Simulation summary

We ran DFT-r2SCAN on a neutral silicon interstitial in Ge2Si3 (I-4m2, #119) (periodic cell with 30 atoms) and found that its calculated HOMO-LUMO gap is 0.000 eV.
When neutral xenon in an interstitial position in Zn2Cd2S3Se (P3m1, #156) (periodic cell with 32 atoms) is calculated with DFT (LDA), the calculated HOMO-LUMO gap is 0.000 eV.
We ran r2SCAN0 on arsenic at the sulfur position (site 4 of 5) in Sn2Hf2S5Se3 (P3m1, #156) (1 out of 15) and found that its calculated HOMO-LUMO gap is 0.000 eV.
We ran DFT (LDA) on Br substituting for Ge in antifluorite Mg2Ge (Fm-3m) (1 in 16) and found that its calculated HOMO-LUMO gap is 0.000 eV.
When Al substituting for Cd (site 2 of 2) in Ba2Cd2As3 (C2/m) (1 in 12) is calculated with DFT-r2SCAN, the calculated HOMO-LUMO gap is 0.000 eV.
When a neutral indium interstitial in InAs (P4_2/mnm, #136) (periodic cell with 32 atoms) is calculated with SOGGA, the calculated HOMO-LUMO gap is 0.000 eV.
When phosphorus at the antimony position (site 2 of 3) in Sb3Te2S (P-3m1, #164) (1 out of 18) is calculated with HSE06+D3(BJ), the calculated HOMO-LUMO gap is 0.074 eV.
We ran RS-DDH on Bi substituting for Mn in Li2MnSiO4 (Pmn21) (1 in 4) and found that its calculated HOMO-LUMO gap is 2.936 eV, its net spin magnetisation per cell is 16 μ_B and its largest atomic spin magnetic moment is 4.321 μ_B.
We ran DFT-r2SCAN on Nb substituting for Zr in Cs2ZrSe3 (Cmcm) (1 in 4) and found that its calculated HOMO-LUMO gap is 0.676 eV.
We ran DD-r2SCANH on nitrogen at the oxygen position in UCs2O2Cl4 (C2/m, #12) (N doping level: 12.5%) and found that its calculated HOMO-LUMO gap is 4.247 eV, its net spin magnetisation per cell is 1 μ_B and its largest atomic spin magnetic moment is 0.528 μ_B.
We ran LDA (VWN) on stannite-type SnCdCu2S4 (remark: doubtful: the k-points may have missed a band edge, or a crossing of bands) and found that its calculated HOMO-LUMO gap is 0.023 eV.
When boron at the germanium position (5-fold site) in orthorhombic CaGe2O5 (1 out of 8) is calculated with DFT-HSE06, the calculated HOMO-LUMO gap is 2.009 eV, the net spin magnetisation per cell is 1 μ_B and the largest atomic spin magnetic moment is 0.462 μ_B.